Calculated properties

LiBi2 (C2/m) was studied in r2SCAN+rVV10, where its average volume per atom equals 29 Å³ per atom.
RbOs(BO3)2 (R-3) was studied in r2SCAN, where its average volume per atom equals 13 Å³ per atom.
InGaS (Cmcm) was studied in r2SCAN+rVV10, where its average volume per atom equals 23 Å³ per atom.
Y2GeS (I41/amd) was studied in r2SCAN+rVV10, where its formation energy from the elements equals -1.8 eV/atom.
Ta3Nb6Mo (P21/m) was studied in r2SCAN, where its ρ_calc equals 11.19 g/cm^3, its decomposition energy (negative if stable) equals 22 meV/atom, its atomisation energy per atom equals 6.84 eV/atom and its N(E_F) equals 1.16 per eV per atom.
YSn2TaN4 (I-42m) was studied in r2SCAN+rVV10, where its ρ_calc equals 7.74 g/cm^3, its decomposition energy (negative if stable) equals 364 meV/atom and its atomisation energy per atom equals 5.47 eV/atom.
AlBSF4 (Fmmm) was studied in r2SCAN+rVV10, where its calculated smallest direct gap equals 5.06 eV.
Within r2SCAN, Ag4AlVO6 (Pmn21) is found to have a formation energy from the elements of -1.4 eV/atom.
Cu5RuO4 (P-1) was studied in r2SCAN, where its average volume per atom equals 11 Å³ per atom.
AlNb3O6 (P-1) was studied in r2SCAN, where its ρ_calc equals 5.24 g/cm^3, its decomposition energy (negative if stable) equals 92 meV/atom, its atomisation energy per atom equals 6.67 eV/atom and its N(E_F) equals 0.09 per eV per atom.
WMo2N3 (C2/m) was studied in r2SCAN, where its ρ_calc equals 10.54 g/cm^3, its decomposition energy (negative if stable) equals 14 meV/atom, its atomisation energy per atom equals 6.12 eV/atom and its N(E_F) equals 0.22 per eV per atom.
GaTi2SiN5 (C2/c) was studied in r2SCAN, where its formation energy from the elements equals -1.3 eV/atom.